Computed values

| formula | symmetry | system | experimental value | functional | remark | result |
|---|---|---|---|---|---|---|
| orthorhombic CoMn | Pnma, #62 | - | - | DFT-PBEsol | - | mean density of states in a window of roughly ±0.2 eV centred on EF 1.089 states/eV per atom |
| tetragonal Cu₄Ni | I4/mmm, #139 | - | - | LDA (VWN) | - | mean density of states in a window of roughly ±0.2 eV centred on EF 0.522 states/eV per atom |
| orthorhombic PtSi₄ | Ccce, #68 | pressurized to 7.5 GPa | - | hybrid DFT (HSE06) | - | mean density of states in a window of roughly ±0.2 eV centred on EF 0.058 states/eV per atom |
| hexagonal Al₃Cu₂IrSc₃ | P6̄2m, #189 | - | - | DFT (r2SCAN) | - | mean density of states in a window of roughly ±0.2 eV centred on EF 0.799 states/eV per atom |
| tetragonal AgCdY₂ | P4/mmm, #123 | (001) plane strained biaxially by +1.2% | - | DFT (r2SCAN) | - | mean density of states in a window of roughly ±0.2 eV centred on EF 0.686 states/eV per atom; avg. Fermi velocity vF 4.111 10⁵ m/s; average in-plane stress (tensile positive) 1.233 GPa |
| monoclinic Ag₂CoLa₄ | C2/m, #12 | pressurized to 8 GPa | - | hybrid DFT (HSE06) | - | mean density of states in a window of roughly ±0.2 eV centred on EF 0.659 states/eV per atom |
| Ag8Ni | I4/mmm | - | - | WC | - | mean density of states in a window of roughly ±0.2 eV centred on EF 0.337 states/eV per atom |
| tetragonal iron distannide | I4/mcm, #140 | +3% shear, axes [100] and [001] | unstrained FeSn2 (C16 (CuAl2 type), I4/mcm): ordered moment = 1.64 μB (for Fe, 5 K) | DFT-PBEsol | - | mean density of states in a window of roughly ±0.2 eV centred on EF 0.539 states/eV per atom; DOS spin polarization near EF -24.84 %; largest atomic spin magnetic moment 1.569 μ_B; E_strain 2.928 meV/atom; τ 1.701 GPa |
| monoclinic Al₄CuRu₃ | P2/m, #10 | - | - | DFT-PBEsol | - | mean density of states in a window of roughly ±0.2 eV centred on EF 0.445 states/eV per atom |
| hexagonal B₃ReU | P6₃/mmc, #194 | - | - | hybrid DFT (HSE06) | doubtful: the average over energy may be far from the value at the Fermi level itself, and can even change the other way | mean density of states in a window of roughly ±0.2 eV centred on EF 0.319 states/eV per atom |
| Cu3Fe2Co | Pm | - | - | DFT (r2SCAN) | - | mean density of states in a window of roughly ±0.2 eV centred on EF 0.530 states/eV per atom; DOS spin polarization near EF -43.89 %; largest atomic spin magnetic moment 2.771 μ_B |
| monoclinic Ca₃Cd₄In₂ | C2/m, #12 | with the lattice vectors of Ca₃Ag₄In₂ | - | vdW-DF | - | mean density of states in a window of roughly ±0.2 eV centred on EF 0.410 states/eV per atom |
| cubic Bi₂CdSn | Fm3̄m, #225 | - | - | N12-SX | - | mean density of states in a window of roughly ±0.2 eV centred on EF 0.504 states/eV per atom; avg. Fermi velocity vF 9.742 10⁵ m/s |
| monoclinic AuInNi₄ | C2/m, #12 | - | - | SCAN | - | mean density of states in a window of roughly ±0.2 eV centred on EF 1.229 states/eV per atom |
| tetragonal AsCu₃Te₄ | I4̄2m, #121 | +4.5% shear, axes [110] and [001] | - | HSE12s | - | mean density of states in a window of roughly ±0.2 eV centred on EF 0.141 states/eV per atom |
| tetragonal Lu₂O₂Sb | I4/mmm, #139 | - | - | SOGGA | - | mean density of states in a window of roughly ±0.2 eV centred on EF 0.120 states/eV per atom |